According to HLE16, Al2O3 (aluminum oxide) (P6_3/mmc, No. 194) (at p = 12 GPa) has a calculated Eg of 6.1 eV. Measurements on Al2O3 (hR10, R-3c) at ambient pressure find a band gap of 8.7 eV (ceramic, >99% purity).

At the PET-OMat-S (machine-learned potential) level, Na2CuAsS4 (I-42m) (on the lattice of Na2CuSbS4) shows a wavenumber of the lowest-lying optical phonon at the Brillouin zone centre (negative if imaginary) of 72.82 1/cm.

According to HSE06, CsKCdO2 (cesium potassium cadmium oxide) (C2/m, No. 12) has a calculated Eg of 2.5 eV.

At the LDA level, ordered Sn2Se1.5S1.5 (P2/m, No. 10) shows a V/N of 23 A^3/atom.